{"compound": "BGaP2", "space_group": "P-4m2, tetragonal", "method": "PBEsol", "modulus of rigidity (Hill average) [GPa]": 83.70, "E_VRH [GPa]": 202.8, "second-order elastic constant C11 [GPa]": 233.2, "second-order elastic constant C12 [GPa]": 35.30, "second-order elastic constant C13 [GPa]": 72.72}
{"compound": "ZnS", "space_group": "P3m1", "method": "r2SCAN", "calculated band gap E_g [eV]": 2.73, "expt.": "ZnS (β (cubic)): band gap 3.6 eV (direct)"}
{"compound": "C2HfSi", "space_group": "R3m, rhombohedral", "system": "+1.5% [1-100] uniaxial strain, lateral dimensions fixed", "method": "PBE", "remark": "without LO-TO splitting", "highest phonon wavenumber at q = 0 (without LO–TO splitting) [cm⁻¹]": 754}
{"compound": "ordered Mg0.75Zn0.25O", "space_group": "Pm-3m, cubic", "system": "biaxially strained by +0.8% in the (001) plane", "method": "PBE", "static k value": 14.5}
{"compound": "Y2CoIn8", "space_group": "P4/mmm", "method": "PBE", "density [g/cm3]": 7.397, "mean nearest-neighbour distance [angstrom]": 3.012, "lattice parameter along the a axis [angstrom]": 4.607, "c [angstrom]": 12.22, "average In-site bond length (first coordination sphere) [angstrom]": 3.178}
{"compound": "antifluorite potassium hexachloroplatinate", "space_group": "Fm-3m, cubic", "method": "PBEsol", "lattice parameter along the a axis [angstrom]": 9.711, "density [g/cm3]": 3.524, "mean nearest-neighbour distance [angstrom]": 2.564, "expt.": "a = 9.756 Å, density 3.474 g/cm³"}
{"compound": "AsGa3NP", "space_group": "P3m1, trigonal", "system": "biaxially strained by +1.2% in the (11-20) plane", "method": "PBEsol", "lattice parameter along the a axis [angstrom]": 3.710, "c [angstrom]": 9.238, "density [g/cm3]": 5.015, "mean nearest-neighbour distance [angstrom]": 2.185, "shortest center-to-vertex distance in the Ga coordination polyhedron [angstrom]": 1.962, "maximum distance from Ga to its first-shell neighbors [angstrom]": 2.480}
{"compound": "Sr2HfPbO6", "space_group": "P4/mmm", "method": "revTPSS", "calculated band gap E_g [eV]": 0.84}
{"compound": "NiPd2RuSi4", "space_group": "Pm, monoclinic", "method": "PBEsol", "V/N [A^3/atom]": 13.5}
{"compound": "Al2CuPt", "space_group": "P2/m, monoclinic", "method": "r2SCAN", "calculated band gap E_g [eV]": 0.00}
{"compound": "TiSnS4", "space_group": "I-4", "method": "PET-OMAD-S (machine-learned potential)", "V/N [A^3/atom]": 25.7}
{"compound": "AlAs5Ga6P2", "space_group": "Cm, monoclinic", "system": "+1% uniaxial strain parallel to [100]", "method": "PBE", "energy relative to the unstrained structure [meV per atom]": 0.552, "uniaxial stress (+ tensile, − compressive) [GPa]": 0.845}
{"compound": "ordered Sn0.375Si0.625", "space_group": "R3m, rhombohedral", "method": "PBE", "density [g/cm3]": 3.973, "mean nearest-neighbour distance [angstrom]": 2.464, "lattice parameter along the a axis [angstrom]": 4.186, "c [angstrom]": 41.03, "mean Sn-site bond distance (CN = 4) [angstrom]": 2.637}
{"compound": "O9Pb3SnTi2", "space_group": "P4/mmm, tetragonal", "method": "r2SCAN", "calculated lowest direct band-gap energy E_dir [eV]": 2.078}
{"compound": "CGePbSn", "space_group": "Pmm2, orthorhombic", "method": "AM05", "density of states N(E) averaged over approximately E_F ± 0.2 eV [states/eV per atom]": 0.345, "⟨v_F⟩ [10⁵ m/s]": 6.457}
{"compound": "InCu7O4", "space_group": "P2/m", "system": "+1.5% biaxial strain in the (100) plane", "method": "PBE", "remark": "doubtful: the gap is so narrow that the bands may be crossed or inverted", "calculated band gap E_g [eV]": 0.14}